Simulation summary

Calculations on ZrCuSiAs (P4/nmm, No. 129) with r²SCAN yield a unit-cell parameter a of 3.651 angstrom, a unit-cell parameter c of 9.715 angstrom, a density ρ of 6.612 g/cm3, a mean nearest-neighbour (NN) spacing of 2.588 angstrom and a minimum interatomic distance of 2.501 angstrom. Experimentally, it has a = 3.674, c = 9.571 Å (ZrCuSiAs type). With GGA-PBE, we obtain for Er incorporated on the Al sublattice (site 1 of 3) in Al6P2NAs3 (P31m, No. 157) (1 in 18) a unit-cell parameter a of 6.602 angstrom, a unit-cell parameter c of 6.432 angstrom, a mean shortest interatomic distance from the doping site of 2.290 angstrom and a ΔV/V (per-atom volumes) of 1.940 %.